Simulation summary

Task: estimate the r²SCAN+rVV10 result for Cu2SnTaTe5 (P-4).
Answer: density 6.70 g/cm³, formation energy ΔEcp relative to the most competing phases 71 meV per atom, E_coh 3.84 eV atom⁻¹ and total density of states (TDOS) at EF 0.42 per eV per atom

Task: estimate the DFT (r2SCAN) result for Cr3 Ga1 Ge2 Ti3 (Pnma, orthorhombic).
Answer: density 6.24 g/cm³, formation energy ΔEcp relative to the most competing phases 79 meV per atom, E_coh 4.27 eV atom⁻¹ and total density of states (TDOS) at EF 0.55 per eV per atom

Q: What does r²SCAN+rVV10 give for Pt2 Te5 Y2 (C2/m, monoclinic)?
A: The density is 7.55 g/cm³, the formation energy ΔEcp relative to the most competing phases is 80 meV per atom, the E_coh is 4.75 eV atom⁻¹ and the total density of states (TDOS) at EF is 0.19 per eV per atom.

Q: What does DFT (r2SCAN) give for ordered Sr₀.₅Ca₀.₅NdCo₂ (P3m1, trigonal)?
A: The density is 5.23 g/cm³, the formation energy ΔEcp relative to the most competing phases is 31 meV per atom and the total density of states (TDOS) at EF is 0.42 per eV per atom.

Task: estimate the DFT (r2SCAN) result for MgPtSn2 (R3m).
Answer: density 7.80 g/cm³, formation energy ΔEcp relative to the most competing phases 80 meV per atom, E_coh 3.95 eV atom⁻¹ and total density of states (TDOS) at EF 0.35 per eV per atom

Q: What does DFT (r2SCAN) give for Mn4NiSi5 (P212121)?
A: The density is 6.02 g/cm³, the E_coh is 4.43 eV atom⁻¹ and the total density of states (TDOS) at EF is 0.409 per eV per atom.

Q: What does r²SCAN+U give for CuNiHfO4 (P4/nmm)?
A: The density is 7.80 g/cm³, the formation energy ΔEcp relative to the most competing phases is 248 meV per atom and the total density of states (TDOS) at EF is 0.10 per eV per atom.

Task: estimate the DFT (r2SCAN) result for ordered W₀.₅Mo₁.₅N₃ (P3̄1m, trigonal).
Answer: density 8.21 g/cm³, formation energy ΔEcp relative to the most competing phases 389 meV per atom, E_coh 5.50 eV atom⁻¹ and total density of states (TDOS) at EF 0.35 per eV per atom

Q: What does r²SCAN+rVV10 give for Mn2 S5 Sc2 (Cm, monoclinic)?
A: The density is 3.17 g/cm³, the formation energy ΔEcp relative to the most competing phases is 19 meV per atom and the E_coh is 5.13 eV atom⁻¹.

Task: estimate the r²SCAN+rVV10 result for Y2PtSe4 (P21/c).
Answer: density 6.68 g/cm³ and E_coh 5.16 eV atom⁻¹

Q: What does DFT (r2SCAN) give for Ca1 F1 N1 (C2/m, monoclinic)?
A: The density is 2.95 g/cm³, the formation energy ΔEcp relative to the most competing phases is 28 meV per atom and the E_coh is 5.00 eV atom⁻¹.

Q: What does r²SCAN+rVV10 give for Mn1 Te3 Y1 (P4/nmm, tetragonal)?
A: The density is 6.11 g/cm³, the formation energy ΔEcp relative to the most competing phases is 92 meV per atom, the E_coh is 4.05 eV atom⁻¹ and the total density of states (TDOS) at EF is 0.14 per eV per atom.

Q: What does r²SCAN+rVV10 give for Lu2O3 (P42/nmc)?
A: The density is 9.33 g/cm³ and the E_coh is 7.28 eV atom⁻¹.
As measured, Lu2O3 (Ia-3) has a density of 9423 kg/m³.

Q: What does DFT (r2SCAN) give for Ge1 O6 W2 (I4/mmm, tetragonal)?
A: The density is 5.53 g/cm³, the formation energy ΔEcp relative to the most competing phases is 311 meV per atom, the E_coh is 5.86 eV atom⁻¹ and the total density of states (TDOS) at EF is 0.17 per eV per atom.

Task: estimate the r²SCAN+U+rVV10 result for Cr2 O11 Os2 (R3̄m, rhombohedral).
Answer: density 5.54 g/cm³ and formation energy ΔEcp relative to the most competing phases 168 meV per atom

Task: estimate the DFT (r2SCAN) result for Sr4CaSi2 (Pbam).
Answer: density 3.01 g/cm³, formation energy ΔEcp relative to the most competing phases 139 meV per atom, E_coh 2.95 eV atom⁻¹ and total density of states (TDOS) at EF 0.28 per eV per atom

Q: What does r²SCAN+U give for LiFeGeO4 (C2221)?
A: The density is 3.63 g/cm³ and the formation energy ΔEcp relative to the most competing phases is 64 meV per atom.

Task: estimate the DFT (r2SCAN) result for As1 Ca1 Cu1 (P6₃/mmc, hexagonal).
Answer: density 4.99 g/cm³, formation energy ΔEcp relative to the most competing phases -92 meV per atom and E_coh 3.90 eV atom⁻¹

Q: What does DFT (r2SCAN) give for Sn (Im-3m)?
A: The density is 4.44 g/cm³, the formation energy ΔEcp relative to the most competing phases is 183 meV per atom, the E_coh is 3.04 eV atom⁻¹ and the total density of states (TDOS) at EF is 0.00 per eV per atom.
Experimentally, Sn (A5, I41/amd) has a density of 7.3 g/cm³ (298 K). Experimentally, Sn (I41/amd) has a cohesive energy of 3.12 eV per atom (sublimation energy).

Q: What does DFT (r2SCAN) give for ordered Hf₀.₅Ti₀.₅N (R3̄m, rhombohedral)?
A: The density is 9.94 g/cm³, the formation energy ΔEcp relative to the most competing phases is 34 meV per atom and the total density of states (TDOS) at EF is 0.39 per eV per atom.

Q: What does r²SCAN+rVV10 give for Be2CON2 (R-3m)?
A: The density is 2.58 g/cm³, the formation energy ΔEcp relative to the most competing phases is 47 meV per atom and the E_coh is 6.05 eV atom⁻¹.

Q: What does optB86b-vdW give for orthorhombic germanium selenide?
A: The density is 5.32 g/cm³ and the formation energy ΔEcp relative to the most competing phases is 16 meV per atom.
Measurements on it find a density of 5.6 g/cm³.

Task: estimate the DFT (r2SCAN) result for Ga1 N3 Zn3 (R3m, rhombohedral).
Answer: density 6.30 g/cm³, formation energy ΔEcp relative to the most competing phases 47 meV per atom, E_coh 3.25 eV atom⁻¹ and total density of states (TDOS) at EF 0.00 per eV per atom

Task: estimate the r²SCAN+U result for Co3 Fe7 Ge1 O16 Zn1 (P1, triclinic).
Answer: density 5.39 g/cm³ and formation energy ΔEcp relative to the most competing phases 14 meV per atom